Benchmark for CoBr2·2H2O (C2/m)

Density
- calculated, r2SCAN+U+rVV10: 3.48 g/cm³
- calculated, r2SCAN+rVV10: 3.53 g/cm³
- measured: 3.388 g/cm³ (single crystal, 298 K, X-ray density, X-ray Weissenberg)

Curie-Weiss temperature
- calculated, r2SCAN+U+rVV10: 5.9 K
- measured: 0 K